Formula, System, Method, Remark, Result
CH3CCH3* → CH3CCH2* + H* on the Al-terminated Ni2Al3(10-11) surface, -, optB88-vdW//rev-vdW-DF2, not checked against measurements, reaction energy for separately adsorbed reactants and products 0.06 eV
amorphous Zr2Al2O7, "reaction Al-O + HCl → Al-Cl + H-O of one molecule with one Al-O bond, at one 1.74 Å bond picked for a low transition state, with the attacked Al bonded to 4 O, and the leaving O to 2 Al and 1 Zr at angles of 115° and 129° to the bond", rev-vdW-DF2 on r²SCAN+rVV10 geometries, the same calculation in r2SCAN+rVV10 missed its lab check on reaction energies; a learned potential made the glass; other bonds change too; the search is unsure in glasses with a metal; the molecule splits at another bond first; the attacked bond doesn't fully break, "energy change on reaction, starting from the free gas and the gas-free glass (negative when favoured) 0.18 eV"
reaction Ta(NH2)Cp(CO)2* → TaCp(CO)2* + NH2* on N-terminated ε-TaN(10-11), -, rev-vdW-DF2, this method puts whole depositions too far uphill; a pose with a barely broken bond is lower, reaction energy for separately adsorbed reactants and products -0.74 eV
*CH3C(O)2CHC(CH3)O → *CH3C(O)2CHC(CH2)O + *H over Ir(100), -, r²SCAN+rVV10//rev-vdW-DF2, not checked against measurements, reaction energy for separately adsorbed reactants and products -0.85 eV
otherwise clean InAs(110) surface, "reaction Ga(CH3)2* → GaCH3* + CH3* (decomposition of an adsorbed fragment; the group's CH3 moves to a surface In atom that is bonded to its site, and its Ga atom bonds to a surface As atom that is two bonds from its site) at two bonded surface atoms (In-CH3 and As-Ga(CH3)2), surface cell area 1.57 nm²", ωB97M-V//r²SCAN+rVV10, not checked against measurements, energy change of the reaction 0.73 eV; reaction energy for forming the product at the most favourable site found 0.45 eV
CH2CHCC* dissociation to CHCHCC* + H* on the Ti5Si3(0001) surface exposing both Si and Ti, -, optB88-vdW//rev-vdW-DF2, not checked against measurements; the program warned about an electronic state, reaction energy for separately adsorbed reactants and products -0.74 eV
GeSe2 in non-crystalline form, "reaction Se-Se + H2S → Se-SH + H-Se of one molecule with one Se-Se bond, at one 2.36 Å bond picked as typical, with the attacked Se bonded to 1 Ge and 1 Se, and the leaving Se to 1 Se and 1 Ge at an angle of 101° to the bond", r²SCAN+rVV10, this method missed its lab check on reaction energies; a learned potential made the glass, "energy change on reaction, starting from the free gas and the gas-free glass (negative when favoured) 0.23 eV"
reaction Ti(HN(CH3)2)(N(CH3)2)Cp(NH)* → Ti(N(CH3)2)Cp(NH)* + HN(CH3)2* on N/Ti-terminated TiN(100), -, rev-vdW-DF2, this method puts whole depositions too far uphill, reaction energy for separately adsorbed reactants and products -1.48 eV